When the reaction [CO2]H* + RuO4 → [CO2]ORuO2(OH)* at a full inhibitor layer of HCOOH (bound by HCOOH + OH* → CHO2* + H2O; 1.4 per nm²), less one molecule per cell, on methylated amorphous SiO2 (a model of SiOCH), with 2.8 Si-CH3 and 1.4 OH per nm² (1.45 nm² cell, gas at 10 Pa) is calculated with transition-state theory on optB88-vdW//r2SCAN+rVV10 (remark: not checked against measurements; one patch of a glass that a learned potential made; the slab may have a lower form; with estimated vibrations), the log10 of the net rate per site in s⁻¹ at 150 °C, ignoring competing reactions is -2.0, the log10 of the net rate per site in s⁻¹ at 250 °C, ignoring competing reactions is -1.5 and the log10 of the net rate per site in s⁻¹ at 350 °C, ignoring competing reactions is -1.2.